{"formula": "MoPtAl intermetallic", "sg": "Cmmm, #65", "xc": "HSE06", "min. optical phonon freq. at Γ (imag. as negative) [cm⁻¹]": -68.74}
{"formula": "IrBi2 intermetallic", "sg": "C2/m, #12", "xc": "r2SCAN", "min. optical phonon freq. at Γ (imag. as negative) [cm⁻¹]": 51.78}